DFT results

Within MACE-MPA-0 (machine-learned potential), Sr3ZrHf2O9 in #123 (under biaxial strain of -0.75% in the (110) plane) is found to have an energy difference ΔE with respect to the unstrained lattice of 1.600 meV/atom and an avg. in-plane stress (+ = tension) of -2.401 GPa.